First-principles data

With HSE06, we obtain for V_O in a-InGaZnO4 (168-atom model no. 2) (remark: a learned potential made the glass; not checked against measurements) an E_m (long-range, from the deepest site), q = +2 of 1.19 eV.